HSE06-D3(BJ)//r²SCAN+rVV10 run on symmetric-dimer (2×1) reconstruction of bare diamond(100), etch step NF3(g) → F (on 1 C) + NF2 (near the surface, with no covalent bond to it) (NF3 breaking its N-F bond), A_cell = 1.01 nm² (remark: not checked against measurements; r2SCAN+rVV10's magnetism here may be an artefact) finished: E_a (from the adsorbed state) = 0.63 eV, barrier height relative to the separated reactants = 0.53 eV, largest energy rise from any state to a later one on the reaction profile (overall barrier) = 0.63 eV